Simulation summary

AuTaO4 [C2/c] | r2SCAN+rVV10 | density: 9.50 g/cm³ | energy above competing phases: 65 meV/atom | cohesive energy: 5.76 eV/atom